Calculated properties

DFT-LDA run on Ba2In2O5 (space group P4/mmm), Cd substituting for In, 1 in 8 (remark: doubtful: the moment doesn't fit the electron count, so bands are partly filled on this k-mesh) finished: calculated electronic gap between occupied and empty levels = 0.000 eV
PET-MAD-S 1.6 (machine-learned potential) run on InAl2Ga2P3As2 (space group Cm) finished: volume per atom = 22.4 Å³/atom
HSE06 hybrid DFT run on SbS2, tellurium atom occupying a sulfur lattice site (Te_{S}) (next to 1 Sb) in a sheet, 1 of 20 replaced (remark: doubtful: the cells may differ in a second way, such as a distortion that only some of them made, so their differences needn't come from the stated change) finished: IP = 5.36 eV
HSE06 hybrid DFT run on orthorhombic Pd3HfSc2Ge3 (010) (space group Amm2), thickness t = 17.4 Å finished: work function Φ = 3.55 eV